DFT results

HISS predicts that Al_Ga defect near the interface between amorphous Al<sub>2</sub>O<sub>3</sub> and the amorphous InGaZnO<sub>4</sub> beneath it (a-InGaZnO<sub>4</sub> side, 2.2 Å from interface 1, site with 5 O nearest neighbors) (remark: one site in one model; includes a wider rearrangement of the stack; involves a charge at which the stack's own anions bond to each other; the same calculation in HSE06 missed its lab check) has a (+2/0) charge transition level above the VBM of amorphous InGaZnO<sub>4</sub> of 1.90 eV.
DFT-HSE06 gives C_O defect near the interface between amorphous SiO<sub>2</sub> and the amorphous InGaZnO<sub>4</sub> beneath it (within non-crystalline InGaZnO<sub>4</sub>, 6.4 Å from interface no. 2) (remark: one site in one model; one charge is only metastable; includes a wider rearrangement of the stack; an unsure charge correction; its depth differs with its charge; this method missed its lab check) a (+6/+5) charge transition level above the VBM of amorphous InGaZnO<sub>4</sub> of 4.28 eV.